Calculated properties

r²SCAN+rVV10 run on bare Ru(0001), reaction Ru(EtCp)(dmpd) → C14H19Ru* + H* (by C-H scission; Ru(EtCp)(dmpd) = (2,4-dimethylpentadienyl)(ethylcyclopentadienyl)ruthenium) at a full inhibitor layer of 3-hexyne (bound by hexyne → C6H9* + ½ H2; 3.2 per nm²), less one molecule per cell,, 1.57 nm² cell (remark: an unconfirmed saddle) finished: reacting C–H bond distance at the saddle point = 1.55 Å, reacting H–Ru bond distance at the saddle point = 1.66 Å, reacting C–Ru bond distance at the saddle point = 2.11 Å
r²SCAN+rVV10 run on bare Cu(111), reaction Ru(EtCp)2 → C14H17Ru* + H* (by C-H scission; Ru(EtCp)2 = bis(ethylcyclopentadienyl)ruthenium) at a full inhibitor layer of trichloro(propyl)silane (bound by Si(nPr)Cl3 → SiC3H7Cl2* + Cl*; 2.0 per nm²), 1.48 nm² cell (remark: an unconfirmed saddle; the inhibitors move aside, over an unknown barrier) finished: reacting C–H bond distance at the saddle point = 1.76 Å, reacting H–Cu bond distance at the saddle point = 1.57 Å, reacting C–Cu bond distance at the saddle point = 2.14 Å
r²SCAN+rVV10 run on pristine W(110), reaction HfCp(OMe)3 → C8H13HfO3* + H* (by C-H scission; HfCp(OMe)3 = (cyclopentadienyl)trimethoxohafnium) at a full inhibitor layer of butanethiol (bound by BuSH → C4H9* + S* + ½ H2; 2.7 per nm²), less one molecule per cell,, 1.48 nm² cell finished: reacting C–H bond distance at the saddle point = 1.22 Å, reacting H–W bond distance at the saddle point = 1.86 Å, reacting C–W bond distance at the saddle point = 2.93 Å